DFT results

DFT-PBE gives HfN (P63/mmc) a ΔH_f of -1.8 eV per atom. In experiments on HfN (NaCl type, Fm-3m), the formation enthalpy is -369.4 kJ/mol.